crystal	symmetry	case	theory	remark	top optical phonon [cm-1]
intermetallic CoFe	Pm-3m	-	DFT-PBE	without LO-TO splitting	245
barium scandium tantalum sulfide Ba2ScTaS6	R-3	-	PET-OMat-S (machine-learned potential)	without LO-TO splitting	425
yttrium gallium nitride Y4GaN5	R3m	-	PET-MAD-S 1.6 (machine-learned potential)	without LO-TO splitting	684
InGaPSb	Pmm2	-1.2% equibiaxial strain in (100)	DFT-PBE	without LO-TO splitting	295
Cu2InScO4	P-3m1	-	SevenNet-l3i5 (machine-learned potential)	without LO-TO splitting	715
scandium gallium carbide ScGa3C3	P-6m2	-	DFT-r2SCAN	without LO-TO splitting	609
WPI	-	sheet	MACE-MPA-0 (machine-learned potential)	without LO-TO splitting	261
nickel diarsenide	Fm-3m	+0.5% strain applied along the [110] axis	MACE-MPA-0 (machine-learned potential)	without LO-TO splitting	136
NbSiC2	P63mc	-	PET-MAD-S 1.6 (machine-learned potential)	without LO-TO splitting	772
titanium monosilicide	Cmmm	-	DFT-PBE	without LO-TO splitting	355
lanthanum yttrium oxide	P3m1	-1% equibiaxial strain in (10-10)	DFT-PBEsol	without LO-TO splitting	497
vanadium ruthenium silicide VRuSi	F-43m	in the VNiSi lattice	MACE-MPA-0 (machine-learned potential)	without LO-TO splitting	377